| compound | space group | theory | average volume per atom [Å³ per atom] |
|---|---|---|---|
| tetragonal Pb$_{4}$CdS$_{5}$ | I4/m | PBEsol | 24.5 |